Simulation summary

| Formula | Symmetry | Case | Functional | Result | expt. |
|---|---|---|---|---|---|
| (110)-oriented CuAgCo surface | I4mm, tetragonal | film thickness 5.5 Å | EAM (force field) | surface energy σ 1.3 J m⁻² | - |
| O3-sodium cobalt oxide | R-3m, rhombohedral | - | r²SCAN | computed band gap 1.7 eV | - |
| (010)-oriented NbTa5C6 surface | C2/m, monoclinic | film thickness 14.3 Å | SevenNet-0 (machine-learned potential) | surface energy σ 2.8 J m⁻² | - |
| silicon carbide (SiC) | I-4m2, tetragonal | point defect N_C, +1% biaxial strain in the (001) plane, 1/27 doping | GGA-PBEsol | computed widest gap in the density of states around EF 1.029 eV; computed HOMO-LUMO energy gap ΔEHL 0.000 eV | undoped SiC (phase not stated): band gap = 2.86 eV (indirect) |